Formula & Space group & System & Method & Remark & Result & experiment \\
\hline
Au$_{4}$Cu$_{3}$In & C2/m & neutral copper on the gold site, 32 atoms per supercell, pure elements as reference & r2SCAN meta-GGA & - & formation enthalpy 0.29 eV & - \\
In$_{2}$Al$_{3}$P$_{3}$Sb$_{2}$ & R3m & indium-site cadmium (next to 1 P and 3 Sb), site fraction 1/8 & SevenNet-l3i5 (machine-learned potential) & - & ΔE$_{sub}$ -0.25 eV & - \\
AlB$_{2}$N$_{2}$P & I$\bar{4}$m2 & - & HISS & - & computed min. direct gap 2.896 eV & - \\
Cd$_{3}$Hg$_{2}$S$_{2}$Te$_{3}$(11$\bar{2}$0) surface & R3m & 6.6 Å slab & PET-OMat-S (machine-learned potential) & - & E$_{surf}$ 0.16 J m-2 & - \\
perovskite bismuth indate(100) surface & Pna2$_{1}$ & 6.0 Å slab & r2SCAN meta-GGA & - & E$_{surf}$ 0.84 J m-2 & - \\
ZrAuZn$_{2}$ & - & (110)-oriented slab, ~9 Å thick & r2SCAN meta-GGA & - & computed bandgap 0.00 eV & - \\
AuCu$_{5}$Sn$_{3}$Bi$_{3}$ & P3m1 & neutral copper vacancy (site 4 of 5), 36-atom simulation cell & HSE06 hybrid DFT & - & mean density of states in a window of roughly ±0.4 eV centred on E$_{F}$ 0.350 states/eV per atom & - \\
Ba$_{2}$Sn$_{3}$S$_{8}$ & C2/m & sulfur-site selenium (site 2 of 3), site fraction 1/16 & GAM & doubtful: it includes the strain energy of another functional's geometry & ΔE$_{sub}$ 0.16 eV & - \\
Sr$_{2}$HfTe$_{4}$ & Pbam & - & HSE06 hybrid DFT & - & computed widest band gap in the vicinity of the Fermi level 1.069 eV; computed energy separation between the highest filled and lowest empty states 1.069 eV & - \\
TaRh3 & P63/mmc & (0001) surface, 6.6 Å film & r2SCAN meta-GGA & - & E$_{surf}$ 2.53 J m-2 & - \\
Mg$_{8}$Ga(001) surface & I4/mmm & 6.6 Å slab & DFT (PBEsol) & - & mean density of states in a window of roughly ±0.2 eV centred on E$_{F}$ 0.614 states/eV per atom & - \\
Sc4N2Se3 & C2/m & (010) surface, 5.5 Å film & HSE06 hybrid DFT & - & ionisation energy 4.70 eV & - \\
CdO & Pm-3n & (111) surface, 3.6 Å film & BLYP & - & computed min. direct gap 1.732 eV & bulk CdO (Fm-3m): smallest direct gap = 2.3 eV (approximate) \\
Bi$_{2}$Sb$_{2}$STe$_{5}$ & - & neutral antimony on the tellurium site (site 1 of 5) in a sheet, 20 atoms per supercell, pure elements as reference & DFT (PBEsol) & - & formation enthalpy 1.10 eV & - \\
Pb$_{7}$S$_{5}$Se$_{2}$(100) surface & P$\bar{1}$ & 8.2 Å slab & WC & - & EA 3.58 eV & - \\
Sc$_{4}$GeAsTe$_{2}$ & P2/m & neutral germanium on the scandium site (next to 1 As, 2 Ge and 3 Te), 32 atoms per supercell, pure elements as reference & SOGGA11 & doubtful: it includes the strain energy of another functional's geometry & formation enthalpy 2.85 eV & - \\
ordered In$_{0.4}$Ga$_{0.6}$P & I$\bar{4}$m2 & - & r2SCAN meta-GGA & - & atomic volume 22.4 Å^3/atom & - \\
SrCaCuGe2Si & Fmmm & neutral Ge interstitial, 24-atom cell & r2SCAN meta-GGA & - & maximum atomic displacement in the host lattice 1.273 angstrom & - \\
Mg2Ga4SnGeN8 & Amm2 & - & DFT (PBEsol) & - & atomic volume 12.1 Å^3/atom & - \\
wurtzite beryllium oxide & - & beryllium-site ruthenium, x_Ru = 12.5% & r2SCAN meta-GGA & - & cell length a 2.733 angstrom; cell length c 4.690 angstrom; average distance from the impurity site to the 4 nearest atoms 2.047 angstrom; relative change in volume per atom 9.365 % & - \\
ScCoSn4 & Fmmm & - & HSE06 hybrid DFT & - & mean density of states in a window of roughly ±0.4 eV centred on E$_{F}$ 0.361 states/eV per atom & - \\
LuFe4Cu3O12 & Im-3 & Hg substituting for Cu, 1 in 6 & r2SCAN meta-GGA & doubtful & mean density of states in a window of roughly ±0.4 eV centred on E$_{F}$ 0.227 states/eV per atom; near-E$_{F}$ spin polarization 27.29 %; total magnetization of the cell 28.9 Bohr magnetons; maximum spin magnetic moment on a single atom 3.480 Bohr magnetons & - \\
La$_{8}$GeTe$_{4}$S$_{3}$ & R$\bar{3}$m & - & r2SCAN meta-GGA & - & mean density of states in a window of roughly ±0.4 eV centred on E$_{F}$ 0.455 states/eV per atom & - \\
La$_{6}$Ni$_{2}$In$_{2}$SbS$_{13}$ & P3 & - & optB88-vdW & not the ground state & maximum spin magnetic moment on a single atom 1.159 Bohr magnetons & - \\